Computed values

crystal, symmetry, theory, result
CaMgPd₄Sn₂, "R3̄m, No. 166", DFT (r2SCAN), N(EF) 0.36 per eV per atom
Y₆Ru₂Cu, "Immm, No. 71", DFT (r2SCAN), "real part of the dielectric function at 633 nm -0.23; optical dielectric constant (imaginary part, 633 nm) 22"